First-principles data

crystal  symmetry  method  average Sr Bader charge [e]  average Cr Bader charge [e]  average Sn Bader charge [e]  average F Bader charge [e]
SrCrSn2F8  Pmmm, orthorhombic  r2SCAN+U  1.73  1.62  1.66  -0.83